{"formula": "beta-gallium oxide", "case": "In_Ga–Ti_Ga pair, charge +1, on the Ga site with 6 O at 1.94 to 2.07 Å, atom: Ti with 6 O at 1.87 to 2.09 Å, part of the defect", "xc": "PBEsol ΔSCF on r²SCAN geometries", "remark": "such values missed their lab check, which had only other elements; less sure, as charge may have moved towards the hole", "Ti 2p XPS chemical shift vs. Ti on the Ga site (q = +1) [eV]": -0.03}
{"formula": "ordered Hf0.5Zr0.5O2", "sg": "Pc, No. 7", "case": "Ti_Hf–Y_Zr pair, polar orthorhombic phase, Hf and Zr in alternate (001) planes, charge -1, atom: Ti with 7 O at 1.87 to 2.43 Å, part of the defect", "xc": "r²SCAN ΔSCF", "remark": "such values missed their lab check, which had only other elements", "Ti 2p XPS chemical shift vs. Ti on the Hf site (q = 0) [eV]": -0.26, "Ti 2p BE shift due to initial-state effects, relative to the Ti-on-Hf defect at q = 0 [eV]": -0.34, "final-state contribution to the Ti 2p core-level shift relative to Ti on the Hf site in charge state 0 [eV]": 0.08}
{"formula": "TiN(111)/orthorhombic Hf0.5Zr0.5O2/TiN(111) stack with 5.6 additional O atoms per nm²", "case": "Ti atom (bonded to 2 N at 2.11 Å, 3 O at 2.15 to 2.25 Å and 1 Ti at 2.89 Å; 2.0 Å from the defect's centre; in the electrode's outer plane that the polarization points towards) at an N vacancy (1.1 Å into the electrode from the electrode's outer plane that the polarization points towards) in a stack", "xc": "PBEsol ΔSCF on r²SCAN geometries", "remark": "atoms' shifts narrowly missed their lab check; one small model of the interface; the oxide has a head-to-head domain wall", "ΔBE (Ti 2p, same atom, with defect minus without) [eV]": -0.32, "Ti 2p chemical shift due to initial-state effects, relative to the same atom in the defect-free system [eV]": -0.34, "Ti 2p chemical shift due to final-state effects, relative to the same atom in the defect-free system [eV]": 0.02}